Simulation summary

| crystal | symmetry | case | functional | remark | result | observed |
|---|---|---|---|---|---|---|
| Pd (001) | #225 | 5.9 Å thick | DFT (PBE) | - | work function φ 5.10 eV | Pd (Fm-3m): work function = 4.98 eV (mean value over faces) |
| LaCu2Si2 | I4/mmm | - | DFT (PBEsol) | - | density of states within about 0.4 eV of the Fermi energy 0.271 states/eV per atom | - |
| berndtite (S2Sn) | #164 | two-dimensional (2D) nanosheet, 2L | HSEsol | - | E_vac − E_VBM 7.35 eV | S2Sn (P-3m1): ionisation energy = 6.54 eV |
| Al2GaS2Te2 | #6 | - | DFT (PBE) | - | density 3.932 g/cc; nearest-neighbor distance averaged over all atoms 2.448 Å; lattice constant a 6.964 Å; unit-cell parameter b 3.910 Å; lattice parameter c 13.87 Å; lattice angle β of the conventional cell 97.86 degrees | - |
| GeO4Si (100) | #113 | 4.3 Å thick | revPBE+D3(BJ) | doubtful: it includes the strain energy of another functional's geometry | γ_surf 1.32 J/m^2 | - |
| Cu2Mg2SbSn (100) | #31 | 4.3 Å thick | DFT (r2SCAN) | - | calculated E_gap 0.00 eV | - |
| MgSnCTe | R3m | (11-20) surface, 5.8 Å film | DFT (PBE) | - | E_vac − E_VBM 4.48 eV | - |
| zinc-blende FeN (110) | #216 | 9.0 Å thick | DFT (r2SCAN) | doubtful | density of states within about 0.2 eV of the Fermi energy 0.597 states/eV per atom | - |